rev-vdW-DF2 run on WSrRa₂O₆ in C2/m, monoclinic (remark: doubtful) finished: reciprocal of the direction-averaged inverse hole effective mass = 9.207 m_e
HSE06 run on WOBr₃ in C2/m, monoclinic, uniaxial [100] strain of -1% finished: calculated bandgap = 0.0 eV
EAM (force field) run on NiCuMoTi₃ in I4/mmm, tetragonal finished: mean atomic volume = 15 Å^3/atom
r2SCAN run on ZnSrO₂ in R-3m, rhombohedral, ε_biax = -1.2% in the (0001) plane finished: strain-induced change in total energy = 1.776 meV/atom, mean in-plane normal stress in the tension-positive convention = -1.135 GPa
r2SCAN+D3(BJ) run on TaLi₃O₄ in I-42m, tetragonal finished: ⟨ε∞⟩ = 2.955, zero-frequency electronic refractive index (directional average) = 1.719, Δn (ne − no) = -0.013
r2SCAN+D3(BJ) run on Sb₄Se₄TeS in P2/m, monoclinic, ε_biax = -1.5% in the (001) plane finished: cell parameter a = 6.866 angstrom, length of lattice vector b = 3.982 angstrom, lattice constant c = 10.14 angstrom, calculated density = 5.900 g/cm^3, average nearest-neighbor distance = 2.795 angstrom, shortest Te–neighbor distance in the first coordination shell = 3.028 angstrom
r2SCAN run on ZnZr2N in R3m finished: mean atomic volume = 16 Å^3/atom
PET-OMAD-S (machine-learned potential) run on Sc3GaO in Pm-3m, on the lattice of Sc3AlO finished: lowest zone-center optical phonon frequency (negative if imaginary) = 136.7 cm⁻¹